Calculated properties

Q: What does HISS give for LaYBi (space group P4/nmm)?
A: The calculated band gap is 0.00 eV.

Task: estimate the HSE03 result for Au3Sb (space group Pmmn).
Answer: calculated band gap 0.00 eV

Q: What does GGA-PBEsol give for YRuSn2 (space group Cmcm)?
A: The calculated band gap is 0.00 eV.

Q: What does HSEsol give for BaCaSnAsP (space group Cmc21)?
A: The calculated band gap is 1.01 eV.